## reaction Ni(iPr-amd)* → Ni(CH3CH(CH3)NC(CH3)NC(CH3)CH3)* + H* on Al-terminated NiAl(100), iPr-amd: N,N'-diisopropylacetamidinate
r2SCAN+rVV10//rev-vdW-DF2 results
remark: this method puts whole depositions too far uphill
ΔE_rxn (species adsorbed separately): -0.15 eV

## H2 adsorbed on Al-terminated γ-TiAl(110) precovered with 7.3 I per nm², surface cell area 1.37 nm²
rev-vdW-DF2 results
remark: the surface itself rearranges; the layer rearranges into a lower form than its reference; an adsorbed state may be short-lived; the search may have missed a lower arrangement of the layer; may include a further rebuilding of the surface
d_H–H of the adsorbed species: 0.75 Å

## α-quartz SiO2(0001) surface with 9.7 geminal silanols/nm², band of the symmetric Si-O stretch of OH bonded to Si (2 modes per cell) at the reacting site before the step O-H* + HfCl4 → O-HfCl3* + HCl, cell area 1.4 nm²
rev-vdW-DF2 results
mean internuclear distance r of the bonds taking part in the stretch: 1.646 Å

## the aqueous oxidation of the Si-H bond of SiH2(NH2)-H (a cluster model of hydrogen-rich nitride or polysilazane) by H2O2, 3 further explicit waters, etchant at 1 mol/L, multistep oxidation
ωB97M-V/SMD//B3LYP-D4 results
remark: this method missed its lab check
electronic energy of the reactant complex relative to the isolated reactants: -29.0 kJ mol⁻¹
ΔE_elec of the intermediate (adduct) vs. separated reactants: -77.3 kJ mol⁻¹
electronic energy of the exit-channel complex relative to the separated-reactant asymptote: -511.4 kJ mol⁻¹